Computed values

Q: What does r²SCAN+U give for tetragonal tin vanadium oxide (SnVO4) (space group I41md, tetragonal)?
A: The nearest neighbours (V–O) is 1.92 Å and the nearest neighbours (Sn–O) is 2.02 Å.

Task: estimate the DFT (r2SCAN) result for tetragonal Ag2KPS4 (space group I-42m, tetragonal).
Answer: nearest neighbours (P–S) 2.06 Å, nearest neighbours (Ag–S) 2.60 Å and nearest neighbours (K–S) 3.20 Å